Relaxed structures from a DFT study of these cases:
- an N vacancy with added F near the interface of h-BN on monolayer MoS2
- an N vacancy near the interface of h-BN on monolayer MoS2

They can include metastable forms and reference structures, such as a clean host or a free molecule. Learned potentials proposed many of the starting structures, and made any amorphous part.

A periodic cell (B126Mo26N126S52), relaxed in r2SCAN+rVV10:
330
Lattice="11.4384 0 0 0 19.8119 0 0 0 16.3476" pbc="T T T"
S 4.36 0.159 1.515
S 1.279 0.921 1.515
S 9.637 1.686 1.515
S 6.56 2.447 1.515
S 3.481 3.209 1.515
S 0.399 3.973 1.515
S 8.757 4.735 1.515
S 5.682 5.497 1.515
S 2.602 6.26 1.515
S 10.958 7.021 1.515
S 7.879 7.78 1.515
S 4.8 8.544 1.515
S 1.72 9.306 1.516
S 10.079 10.065 1.515
S 6.998 10.827 1.515
S 3.917 11.592 1.515
S 0.841 12.353 1.515
S 9.201 13.115 1.515
S 6.118 13.879 1.515
S 3.038 14.641 1.515
S 11.401 15.402 1.515
S 8.321 16.166 1.515
S 5.239 16.927 1.515
S 2.16 17.686 1.514
S 10.519 18.45 1.515
S 7.44 19.212 1.515
Mo 10.958 0.415 3.071
Mo 7.879 1.178 3.071
Mo 4.8 1.938 3.071
Mo 1.72 2.701 3.071
Mo 10.077 3.465 3.071
Mo 6.999 4.226 3.071
Mo 3.921 4.988 3.071
Mo 0.84 5.751 3.071
Mo 9.198 6.512 3.071
Mo 6.12 7.274 3.071
Mo 3.041 8.036 3.071
Mo 11.399 8.797 3.071
Mo 8.319 9.558 3.071
Mo 5.239 10.321 3.071
Mo 2.16 11.084 3.071
Mo 10.519 11.844 3.071
Mo 7.439 12.607 3.071
Mo 4.358 13.371 3.071
Mo 1.28 14.132 3.071
Mo 9.641 14.894 3.071
Mo 6.559 15.657 3.071
Mo 3.479 16.418 3.071
Mo 0.401 17.179 3.071
Mo 8.76 17.942 3.071
Mo 5.68 18.703 3.071
Mo 2.6 19.464 3.071
S 4.36 0.159 4.626
S 1.279 0.921 4.627
S 9.637 1.686 4.626
S 6.56 2.447 4.626
S 3.481 3.209 4.627
S 0.399 3.973 4.627
S 8.757 4.735 4.627
S 5.682 5.496 4.627
S 2.602 6.26 4.627
S 10.958 7.021 4.627
S 7.879 7.78 4.627
S 4.8 8.544 4.627
S 1.72 9.306 4.627
S 10.079 10.065 4.627
S 6.998 10.827 4.627
S 3.917 11.592 4.627
S 0.841 12.353 4.627
S 9.201 13.115 4.627
S 6.118 13.879 4.627
S 3.038 14.641 4.627
S 11.401 15.402 4.627
S 8.321 16.166 4.626
S 5.239 16.927 4.626
S 2.16 17.686 4.627
S 10.519 18.45 4.626
S 7.44 19.212 4.626
N 8.862 0.021 7.944
N 6.41 0.493 7.946
N 8.044 2.38 7.949
N 7.227 4.738 7.934
B 7.499 6.153 7.926
N 8.862 6.625 7.927
N 6.41 7.097 7.925
B 9.134 8.041 7.939
B 6.683 8.513 7.944
N 10.495 8.512 7.946
B 1.78 9.455 7.945
N 3.142 9.927 7.946
N 0.69 10.399 7.947
N 2.325 12.286 7.949
B 2.598 13.701 7.95
N 1.507 14.644 7.934
B 1.78 16.059 7.925
N 3.143 16.531 7.926
N 0.69 17.003 7.924
B 3.414 17.947 7.938
B 0.963 18.419 7.942
N 4.776 18.418 7.945
B 9.951 18.89 7.95
B 7.499 19.361 7.944
B 5.048 0.022 7.959
B 2.597 0.494 7.993
B 0.147 0.965 7.996
N 3.959 0.966 7.993
N 1.508 1.437 8.028
B 9.135 1.437 7.96
B 6.682 1.909 7.954
N 10.496 1.908 7.996
B 4.23 2.381 8.009
B 1.78 2.852 8.048
N 5.592 2.852 7.978
N 3.142 3.324 8.047
B 10.769 3.323 8.009
N 0.691 3.794 8.048
B 8.317 3.795 7.95
B 5.864 4.267 7.964
N 9.679 4.266 7.974
B 3.413 4.738 8.022
B 0.963 5.209 8.024
N 4.775 5.21 7.982
N 2.324 5.681 8.023
B 9.951 5.681 7.963
N 11.313 6.152 7.987
B 5.047 6.625 7.953
B 2.596 7.096 7.979
B 0.146 7.568 7.962
N 3.958 7.568 7.957
N 1.508 8.039 7.96
B 4.232 8.984 7.951
N 8.044 8.985 7.951
N 5.594 9.456 7.96
B 10.767 9.928 7.96
B 8.316 10.4 7.994
B 5.866 10.871 7.997
N 9.678 10.872 7.994
B 3.415 11.342 7.961
N 7.228 11.343 8.028
B 0.963 11.815 7.954
N 4.777 11.814 7.997
B 9.95 12.287 8.009
B 7.5 12.758 8.048
N 11.311 12.758 7.978
B 5.05 13.229 8.009
N 8.861 13.23 8.047
N 6.41 13.7 8.047
B 0.145 14.173 7.964
N 3.96 14.172 7.974
B 9.133 14.644 8.021
B 6.682 15.115 8.023
N 10.494 15.116 7.981
B 4.232 15.587 7.962
N 8.043 15.587 8.022
N 5.593 16.058 7.986
B 10.767 16.531 7.952
B 8.316 17.002 7.978
B 5.865 17.474 7.961
N 9.677 17.474 7.956
N 7.227 17.945 7.958
N 2.325 18.891 7.95
N 11.313 19.362 7.959
N 5.048 0.021 11.244
B 8.861 0.021 11.244
N 2.597 0.493 11.244
B 6.41 0.493 11.244
N 0.146 0.965 11.244
B 3.959 0.965 11.244
B 1.508 1.436 11.244
N 9.133 1.436 11.244
N 6.682 1.908 11.244
B 10.495 1.908 11.244
N 4.231 2.38 11.245
B 8.044 2.38 11.245
N 1.78 2.851 11.245
B 5.593 2.851 11.245
B 3.142 3.323 11.245
N 10.767 3.323 11.245
B 0.691 3.795 11.245
N 8.316 3.795 11.245
N 5.865 4.267 11.245
B 9.678 4.267 11.245
N 3.414 4.739 11.245
B 7.227 4.738 11.245
N 0.963 5.21 11.245
B 4.776 5.21 11.245
B 2.325 5.682 11.245
N 9.95 5.682 11.245
N 7.499 6.154 11.245
B 11.312 6.154 11.245
N 5.048 6.625 11.245
B 8.861 6.625 11.245
N 2.597 7.097 11.245
B 6.41 7.097 11.245
N 0.146 7.569 11.245
B 3.959 7.569 11.245
B 1.508 8.04 11.245
N 9.133 8.04 11.245
N 6.682 8.512 11.245
B 10.495 8.512 11.245
N 4.231 8.984 11.245
B 8.044 8.984 11.245
N 1.78 9.456 11.245
B 5.593 9.456 11.245
B 3.142 9.927 11.245
N 10.768 9.927 11.245
B 0.691 10.399 11.245
N 8.316 10.399 11.245
N 5.865 10.871 11.245
B 9.678 10.871 11.245
N 3.414 11.342 11.245
B 7.227 11.342 11.245
N 0.963 11.814 11.245
B 4.776 11.814 11.245
B 2.325 12.286 11.245
N 9.951 12.286 11.245
N 7.499 12.757 11.245
B 11.312 12.757 11.245
N 5.048 13.229 11.245
B 8.861 13.229 11.245
N 2.597 13.701 11.245
B 6.41 13.701 11.245
N 0.146 14.173 11.245
B 3.959 14.172 11.245
B 1.508 14.644 11.245
N 9.134 14.645 11.245
N 6.682 15.116 11.244
B 10.495 15.116 11.244
N 4.231 15.588 11.244
B 8.044 15.588 11.244
N 1.78 16.059 11.244
B 5.593 16.059 11.244
B 3.142 16.531 11.244
N 10.768 16.531 11.244
B 0.691 17.003 11.244
N 8.316 17.003 11.244
N 5.865 17.475 11.244
B 9.678 17.475 11.244
N 3.414 17.946 11.244
B 7.227 17.946 11.244
N 0.963 18.418 11.244
B 4.776 18.418 11.244
B 2.325 18.89 11.244
N 9.95 18.89 11.244
N 7.499 19.361 11.244
B 11.312 19.362 11.244
B 1.78 2.852 14.441
N 3.141 3.324 14.443
N 0.69 3.795 14.442
B 7.499 12.758 14.442
N 8.86 13.23 14.443
N 6.41 13.701 14.442
B 5.047 0.022 14.53
N 8.861 0.021 14.544
B 2.597 0.494 14.496
N 6.409 0.494 14.543
B 0.146 0.965 14.492
N 3.958 0.966 14.495
N 1.508 1.437 14.461
B 9.134 1.437 14.529
B 6.681 1.909 14.535
N 10.496 1.908 14.493
B 4.23 2.381 14.48
N 8.044 2.38 14.54
N 5.591 2.852 14.511
B 10.768 3.323 14.48
B 8.316 3.795 14.539
B 5.864 4.267 14.525
N 9.678 4.266 14.516
B 3.413 4.738 14.468
B 0.963 5.209 14.466
N 4.774 5.21 14.508
N 2.324 5.681 14.467
B 9.951 5.681 14.528
N 11.312 6.152 14.503
B 5.047 6.625 14.537
B 2.596 7.096 14.511
B 0.145 7.568 14.528
N 3.958 7.568 14.533
N 1.507 8.04 14.531
B 6.682 8.513 14.547
N 10.495 8.512 14.544
B 4.231 8.984 14.539
N 8.044 8.985 14.539
B 1.779 9.455 14.545
N 5.593 9.456 14.53
N 3.142 9.927 14.545
B 10.766 9.928 14.531
N 0.69 10.399 14.544
B 8.316 10.4 14.497
B 5.866 10.871 14.493
N 9.677 10.872 14.496
B 3.415 11.343 14.529
N 7.227 11.343 14.462
B 0.962 11.815 14.536
N 4.777 11.814 14.493
N 2.325 12.286 14.541
B 9.949 12.287 14.48
N 11.311 12.758 14.512
B 5.049 13.229 14.48
B 2.597 13.701 14.539
B 0.144 14.173 14.525
N 3.959 14.172 14.515
B 9.132 14.644 14.468
B 6.682 15.115 14.466
N 10.493 15.116 14.508
B 4.231 15.587 14.527
N 8.043 15.587 14.467
N 5.593 16.058 14.502
B 10.766 16.531 14.536
B 8.315 17.002 14.51
B 5.865 17.474 14.527
N 9.677 17.474 14.532
N 7.226 17.945 14.53
B 0.963 18.419 14.546
N 4.775 18.418 14.543
N 2.325 18.891 14.538
B 9.95 18.89 14.538
B 7.499 19.361 14.544
N 11.312 19.362 14.529
N 7.226 4.738 14.556
B 7.499 6.153 14.565
N 8.861 6.625 14.563
N 6.409 7.097 14.565
B 9.133 8.041 14.551
N 1.507 14.644 14.555
B 1.78 16.059 14.564
N 3.142 16.531 14.562
N 0.69 17.003 14.565
B 3.414 17.947 14.55
